Computed values

InBP2 in R3m, uniaxial strain ∥ [1-100]: +1.2% / DFT-PBEsol / density of states N(E) averaged over approximately EF ± 0.2 eV 0.090 states/eV per atom / strain energy 0.643 meV atom⁻¹ / stress along the uniaxial loading direction (positive for tension) 1.040 GPa
BaPdS2O6 in C2/c / DFT-PBEsol / aggregate shear-wave velocity VS 1.854 km/s / θD^el 245.3 K